First-principles data

Formula	System	Functional	Remark	k_ion (Maxwellian electrons, k_BT = 2 eV) [m³/s]	k_ion (Maxwellian electrons, k_BT = 3 eV) [m³/s]	k_ion (Maxwellian electrons, k_BT = 5 eV) [m³/s]	k_ion (Maxwellian electrons, k_BT = 10 eV) [m³/s]
gaseous TiF2Cl	name: chlorodifluorotitanium	binary-encounter-Bethe (BEB) theory on G0W0 levels//ωB97X-D3(BJ)	not checked against measurements	1.1e-16	1.1e-15	8.9e-15	5.3e-14
gaseous In(MeCp)Me2	name: dimethyl(methylcyclopentadienyl)indium	binary-encounter-Bethe (BEB) theory on G0W0 levels//ωB97X-D3(BJ)	not checked against measurements	1.3e-15	8e-15	4.4e-14	2e-13
gaseous WHCl5	name: pentachlorohydridotungsten	binary-encounter-Bethe (BEB) theory on G0W0 levels//ωB97X-D3(BJ)	not checked against measurements	4.3e-16	4.2e-15	3e-14	1.6e-13
gaseous OsBr4	name: osmium tetrabromide	binary-encounter-Bethe (BEB) theory on G0W0 levels//ωB97X-D3(BJ)	not checked against measurements; a ground state's spin is unsure	9.7e-16	7.1e-15	4.1e-14	1.9e-13